Computed values

Task: estimate the DFT-r2SCAN result for the (101) facet of Ti3MoRe2 in Cmmm.
Answer: WF 4.05 eV

Q: What does DFT-PBEsol give for the (10-11) facet of Zr2Ni3Si in P6_3/mmc (spin polarization neglected)?
A: The WF is 3.71 eV.

Task: estimate the DFT-r2SCAN result for the (10-10) facet of ZrTiInN in P-3m1.
Answer: WF 3.79 eV

Q: What does DFT-r2SCAN give for the (210) facet of PrSi in Pnma?
A: The WF is 3.34 eV.

Task: estimate the r2SCAN+rVV10 result for the (0001) facet of Mg3Ag4In in R-3m.
Answer: WF 4.38 eV

Task: estimate the DFT-r2SCAN result for the (131) facet of Ti5Al2Sn in Fmmm.
Answer: WF 3.57 eV

Q: What does DFT-r2SCAN give for the (510) facet of Fe7Al3 in C2/m?
A: The WF is 4.73 eV.

Task: estimate the DFT-r2SCAN result for the (110) facet of TiNbRe2 in Fm-3m.
Answer: WF 4.61 eV

Q: What does r2SCAN+rVV10 give for the (100) facet of Sr4GaSb in Pnma?
A: The WF is 2.16 eV.

Task: estimate the DFT-r2SCAN result for the (0001) facet of AuZn3 in P6_3/mmc.
Answer: WF 4.64 eV

Task: estimate the DFT-r2SCAN result for the (130) facet of Zr3BeO in Cmcm.
Answer: WF 3.77 eV

Task: estimate the r2SCAN+rVV10 result for the (001) facet of Sc3CuSi2 in Pnma.
Answer: WF 3.82 eV

Q: What does DFT-r2SCAN give for the (001) facet of LaCo2Ge2 in I4/mmm?
A: The WF is 2.03 eV.

Q: What does DFT-r2SCAN give for the (201) facet of α-Nb2C in Pnma?
A: The WF is 3.84 eV.

Q: What does DFT-r2SCAN give for the (0001) facet of Ti6O2N in P-31m?
A: The WF is 4.13 eV.

Task: estimate the DFT-r2SCAN result for the (10-10) facet of Hf3InC2 MAX phase.
Answer: WF 3.70 eV